Computed values

r2SCAN+rVV10 run on Cl-covered Si(110), reaction SiH4(g) + Cl* → H* + SiH3Cl(g) (exchange with a surface group; the two bonds swap partners) at a surface Si atom, periodic surface cell, 1.25 nm² (remark: includes the strain of a crowded layer) finished: zero-point correction to the activation barrier (from the adsorbed state) = 0.02 eV, zero-point correction to the transition-state energy (relative to the separated reactants) = 0.05 eV, zero-point correction to the adsorption energy before reaction = 0.03 eV, zero-point correction to the reaction energy (from the separated reactants to the separated products) = 0.03 eV